Calculated properties

With DD-PBE0 on HSE06 geometries, we obtain for a platinum interstitial defect in β-silicon nitride in No. 176 (charge +1, spin 1/2, about Ci symmetry, nucleus: Pt with 6 N at 2.40 to 2.67 Å, part of the defect and with the most spin) a net spin on the atom (in its Voronoi cell) of 0.705 electrons. Calculations on a complex of germanium on the silicon site and a carbon vacancy in 4H-silicon carbide (4H polytype, charge -1, spin 1/2, on the hexagonal site of C and the hexagonal site of Si, about C1 symmetry, nucleus: C with 4 Si at 1.87 to 1.91 Å, 4.74 Å from the atom with the most spin) with r2SCAN on HSE06 geometries yield a net spin on the atom (in its Voronoi cell) of 0.039 electrons. Calculations on a complex of magnesium on the silicon site and nitrogen on the oxygen site in α-quartz silica in No. 154 (charge -1, spin 1, about C1 symmetry, nucleus: Si with 3 O at 1.60 Å and 1 N at 1.76 Å, 1.76 Å from the atom with the most spin) with HSE yield a net spin on the atom (in its Voronoi cell) of 0.022 electrons, a net s spin on the atom (in its PAW sphere) of -0.007 electrons, a net p spin on the atom (in its PAW sphere) of -0.010 electrons and a net d spin on the atom (in its PAW sphere) of 0.013 electrons. Calculations on a complex of a substitutional antimony impurity and a nitrogen interstitial defect in diamond cubic silicon (charge +1, spin 1/2, about Cs symmetry, nucleus: Si with 1 N at 1.77 Å and 3 Si at 2.33 to 2.44 Å, 3.04 Å from the atom with the most spin) with PBEsol on HSE06 geometries (remark: sensitive to the k-mesh) yield a net spin on the atom (in its Voronoi cell) of 0.018 electrons. With DD-PBE0 on HSE06 geometries, we obtain for a vacancy of P in zinc-blende GaP in F-43m (charge +2, spin 1/2, about C3v symmetry, nucleus: Ga with 3 P at 2.31 Å, with the most spin, mean of 3 alike) (remark: this charge is never the stable one) a net spin on the atom (in its Voronoi cell) of 0.172 electrons. With PBEsol on HSE06 geometries, we obtain for a complex of a hydrogen interstitial defect and a nitrogen interstitial defect in monoclinic hafnium oxide (charge +1, spin 1/2, about C1 symmetry, nucleus: Hf with 7 O at 2.05 to 2.33 Å and 1 N at 2.18 Å, 2.18 Å from the atom with the most spin) (remark: this charge is never the stable one) a net spin on the atom (in its Voronoi cell) of -0.004 electrons. With r2SCAN on HSE06 geometries, we obtain for a divacancy (V2) in cubic diamond (carbon) (charge 0, spin 1, about C2 symmetry, nucleus: C with 4 C at 1.54 to 1.57 Å, 3.86 Å from the atom with the most spin, mean of 2 alike) (remark: the ground state is unsure; may be spin-contaminated) a net spin on the atom (in its Voronoi cell) of 0.028 electrons. With DD-PBE0 on HSE06 geometries, we obtain for Fe on Sn's site in rutile SnO2 in P42/mnm (charge -1, spin 5/2, about D2h symmetry, nucleus: Sn with 6 O at 2.04 to 2.09 Å, 3.16 Å from the atom with the most spin, mean of 2 alike) a net spin on the atom (in its Voronoi cell) of 0.004 electrons. With PBEsol on HSE06 geometries, we obtain for a silicon vacancy in hafnium silicate in No. 141 (charge -2, spin 1, about C2 symmetry, nucleus: Hf with 8 O at 1.93 to 2.37 Å, 4.42 Å from the atom with the most spin, mean of 2 alike) (remark: this charge is never the stable one) a net spin on the atom (in its Voronoi cell) of 0.005 electrons. Calculations on a complex of a silicon vacancy and a hydrogen interstitial defect in zinc-blende Si$_{0.5}$Ge$_{0.5}$ in No. 216 (an ordered alloy, charge -1, spin 1, about C3v symmetry, nucleus: Ge with 3 Si at 2.40 to 2.43 Å and 1 H at 2.74 Å, with the most spin, mean of 3 alike) with PBEsol on HSE06 geometries yield a net spin on the atom (in its Voronoi cell) of 0.222 electrons. With PBEsol on HSE06 geometries, we obtain for a complex of oxygen on the nitrogen site and a silicon vacancy in disilicon dinitride oxide in No. 36 (charge -2, spin 1/2, about C1 symmetry, nucleus: Si with 1 O at 1.63 Å and 3 N at 1.66 to 1.73 Å, 1.66 Å from the atom with the most spin) a net spin on the atom (in its Voronoi cell) of 0.010 electrons. With r2SCAN on HSE06 geometries, we obtain for a complex of oxygen on the arsenic site and a gallium vacancy in cubic gallium arsenide (charge -1, spin 1/2, about Cs symmetry, nucleus: Ga with 4 As at 2.43 to 2.48 Å, 2.43 Å from the atom with the most spin, mean of 2 alike) a net spin on the atom (in its Voronoi cell) of 0.008 electrons. With r2SCAN on HSE06 geometries, we obtain for a complex of fluorine on the oxygen site and a hydrogen interstitial defect in ordered Hf$_{0.5}$Zr$_{0.5}$O$_{2}$ in No. 7 (polar orthorhombic phase, Hf and Zr in alternate (001) planes, charge -1, spin 1/2, on the O site with 1 Hf and 2 Zr at a mean 2.11 Å, about C1 symmetry, nucleus: Hf with 7 O at 2.04 to 2.25 Å, 3.45 Å from the atom with the most spin) (remark: this charge is never the stable one) a net spin on the atom (in its Voronoi cell) of 0.006 electrons. With PBEsol on HSE06 geometries, we obtain for an iron interstitial defect in corundum (alumina) (charge +1, spin 3/2, about Ci symmetry, nucleus: Al with 6 O at 1.84 to 1.97 Å, 3.68 Å from the atom with the most spin, mean of 2 alike) a net spin on the atom (in its Voronoi cell) of 0.003 electrons.